DFT results

Crystal, Case, Functional, Remark, Result
Si on Zn's site with added H near the interface of amorphous Al2O3 on amorphous InGaZn4O7, 2.6 Å into the amorphous InGaZn4O7 from interface 1, HSE, one site in one model; includes a wider rearrangement of the stack; not checked against measurements, binding energy (positive if bound) relative to a free H atom (Fermi level at the VBM of amorphous InGaZn4O7) 4.67 eV; binding energy (positive if bound) relative to a free H atom (Fermi level at mid-gap of amorphous InGaZn4O7) 3.44 eV
oxygen vacancy with incorporated hydrogen near the interface between amorphous HfO₂ and the amorphous In₃GaZn₂O₈ beneath it, "within non-crystalline HfO₂, 0.0 Å from interface no. 2", r²SCAN, one site in one model; includes a wider rearrangement of the stack; a lower structure may be missing; the passivant doesn't stay bonded at the defect; not checked against measurements, binding energy (positive if bound) relative to a free H atom (Fermi level at the VBM of amorphous In3GaZn2O8) 4.50 eV; binding energy (positive if bound) relative to a free H atom (Fermi level at mid-gap of amorphous In3GaZn2O8) 3.91 eV; binding energy (positive if bound) relative to a free H atom (Fermi level at the CBM of amorphous In3GaZn2O8) 3.32 eV
N on Si's site with added H near the interface of Al2O3 on Si(001), "3.5 Å into the Si from interface 1, the upper (001) face of Si against Al2O3", HSE, one site in one model; the passivant doesn't stay bonded at the defect; not checked against measurements, binding energy (positive if bound) relative to a free H atom (charge 0 before and after) 3.06 eV; binding energy (positive if bound) relative to a free H atom (Fermi level at mid-gap of Si) 3.06 eV; binding energy (positive if bound) relative to a free H atom (Fermi level at the CBM of Si) 2.76 eV
H added to a threefold-coordinated Si atom (bonded to three C) near the interface of SiO₂ with the polar surfaces of 4H-SiC, "in the 4H-SiC, 0.8 Å away from interface 1 with SiO₂, Si face (0001)", HISS, one site in one model; a lower structure may be missing; the same calculation in HSE06 missed its lab check, binding energy (positive if bound) relative to a free H atom (charge 0 before and after) 3.71 eV; binding energy (positive if bound) relative to a free H atom (Fermi level at the VBM of 4H-SiC) 1.71 eV; binding energy (positive if bound) relative to a free H atom (Fermi level at mid-gap of 4H-SiC) 3.55 eV; binding energy (positive if bound) relative to a free H atom (Fermi level at the CBM of 4H-SiC) 3.57 eV
an N dangling bond (backed by two Si) with added H near the interface of Si3N4 on Si(001), 3.4 Å into the amorphous Si3N4 from interface 1, HISS, one site in one model; a lower structure may be missing; not checked against measurements, binding energy (positive if bound) relative to a free H atom (charge 0 before and after) 4.57 eV; binding energy (positive if bound) relative to a free H atom (Fermi level at the VBM of Si) 4.53 eV; binding energy (positive if bound) relative to a free H atom (Fermi level at mid-gap of Si) 3.83 eV; binding energy (positive if bound) relative to a free H atom (Fermi level at the CBM of Si) 3.12 eV
oxygen vacancy with incorporated hydrogen near the interface between amorphous HfO₂ and the amorphous In₂O₃ beneath it, "within non-crystalline In₂O₃, 0.6 Å from interface no. 1", HISS, one site in one model; the passivant doesn't stay bonded at the defect; not checked against measurements, binding energy (positive if bound) relative to a free H atom (charge +1 before and after) 4.28 eV
Si dangling bond (backed by two Si and one O) with added H near the interface of SiO2 on Si(001) (model 3), "0.8 Å deep in Si, measured from interface 2", HISS, one site in one model; a lower structure may be missing; the same calculation in HSE06 missed its lab check, binding energy (positive if bound) relative to a free H atom (charge 0 before and after) 3.40 eV; binding energy (positive if bound) relative to a free H atom (Fermi level at the VBM of Si) 2.72 eV; binding energy (positive if bound) relative to a free H atom (Fermi level at mid-gap of Si) 3.40 eV; binding energy (positive if bound) relative to a free H atom (Fermi level at the CBM of Si) 3.40 eV
N_O accompanied by added H near the interface of an a-SiO₂ layer on a-InGaZnO₄ (model #2), "within non-crystalline SiO₂, 1.8 Å from interface no. 1", r²SCAN, one site in one model; the passivant doesn't stay bonded at the defect; not checked against measurements, binding energy (positive if bound) relative to a free H atom (charge +2 before and after) 4.15 eV; binding energy (positive if bound) relative to a free H atom (charge +1 before and after) 4.23 eV
defect complex of N_O and H near the interface of amorphous HfO₂ on amorphous InGaZn₄O₇, "within non-crystalline InGaZn₄O₇, 2.7 Å from interface no. 1", HSE, one site in one model; not checked against measurements, binding energy (positive if bound) relative to a free H atom (charge 0 before and after) 4.25 eV; binding energy (positive if bound) relative to a free H atom (Fermi level at the CBM of amorphous InGaZn4O7) 3.73 eV
defect complex of Sn_Ga and H near the interface of amorphous HfO₂ on amorphous InGa₃Zn₂O₈, "within non-crystalline InGa₃Zn₂O₈, 2.6 Å from interface no. 1", HISS, one site in one model; includes a wider rearrangement of the stack; not checked against measurements, binding energy (positive if bound) relative to a free H atom (Fermi level at the VBM of amorphous InGa3Zn2O8) 7.04 eV; binding energy (positive if bound) relative to a free H atom (Fermi level at mid-gap of amorphous InGa3Zn2O8) 5.13 eV; binding energy (positive if bound) relative to a free H atom (Fermi level at the CBM of amorphous InGa3Zn2O8) 3.23 eV
O dangling bond (back-bonded to two Hf atoms) with added H near the amorphous HfO₂/monolayer WSe₂ interface, "within non-crystalline HfO₂, 1.0 Å from interface no. 2", r2SCAN+rVV10, one site in one model; a lower structure may be missing; not checked against measurements, binding energy (positive if bound) relative to a free H atom (Fermi level at the VBM of monolayer WSe2) 3.74 eV; binding energy (positive if bound) relative to a free H atom (Fermi level at mid-gap of monolayer WSe2) 3.04 eV; binding energy (positive if bound) relative to a free H atom (Fermi level at the CBM of monolayer WSe2) 2.33 eV
Ge dangling bond (backed by two Si and one Ge) with added H near the interface of SiO2 on relaxed Si0.5Ge0.5(001), "in the Si₀.₅Ge₀.₅, 1.4 Å away from interface 1", HSE, one site in one model; a lower structure may be missing; this method missed its lab check, binding energy (positive if bound) relative to a free H atom (charge 0 before and after) 3.04 eV; binding energy (positive if bound) relative to a free H atom (Fermi level at the VBM of Si0.5Ge0.5) 3.01 eV; binding energy (positive if bound) relative to a free H atom (Fermi level at mid-gap of Si0.5Ge0.5) 3.04 eV; binding energy (positive if bound) relative to a free H atom (Fermi level at the CBM of Si0.5Ge0.5) 2.73 eV
amorphous Al₂O₃/bixbyite In₂O₃(001) heterostructure containing a near-interface Sn_In center with extra H, "distance to interface 1: 0.9 Å, bixbyite In₂O₃ side", HSE, one site in one model; the passivant doesn't stay bonded at the defect; its depth differs with its charge; not checked against measurements, binding energy (positive if bound) relative to a free H atom (charge +1 before and after) -0.41 eV
oxygen vacancy with incorporated hydrogen near the interface between amorphous Al₂O₃ and the amorphous InGa₃Zn₂O₈ beneath it, "within non-crystalline Al₂O₃, 2.0 Å from interface no. 1", HISS, one site in one model; includes a wider rearrangement of the stack; not checked against measurements, binding energy (positive if bound) relative to a free H atom (charge +1 before and after) 3.84 eV
oxygen vacancy with incorporated hydrogen near the interface between amorphous Al₂O₃ and the amorphous InGaZnO₄ beneath it, "within non-crystalline Al₂O₃, 2.0 Å from interface no. 2", HISS, one site in one model; a lower structure may be missing; the passivant doesn't stay bonded at the defect; includes a wider rearrangement of the stack; not checked against measurements, binding energy (positive if bound) relative to a free H atom (charge +2 before and after) 1.10 eV
a Si dangling bond (backed by two Si and one O) with added H near the interface of HfO2 on Si(001), "0.6 Å into the Si from interface 2, the lower (001) face of Si against HfO2", HISS, one site in one model; a lower structure may be missing; the same calculation in HSE06 missed its lab check, binding energy (positive if bound) relative to a free H atom (charge 0 before and after) 3.65 eV; binding energy (positive if bound) relative to a free H atom (Fermi level at the VBM of Si) 3.18 eV; binding energy (positive if bound) relative to a free H atom (Fermi level at mid-gap of Si) 3.65 eV; binding energy (positive if bound) relative to a free H atom (Fermi level at the CBM of Si) 3.58 eV